First-principles data

Compound, Symmetry, Functional, Calculated band gap [eV]
Cs₂UI₅Br, Cm, r2SCAN+U, 1.6